Calculated properties

We ran rVV10 on Ga₇AlS₈ in P3m1 (under uniaxial strain of +1% in the [11-20] direction) and found that its E_strain is 0.666 meV per atom and its axial stress under uniaxial loading (tensile positive) is 0.946 GPa.

When Au₂AgZn in P4/mmm is calculated with GGA-PBEsol, the electron-phonon resistivity at 300 K is 5 μΩ·cm.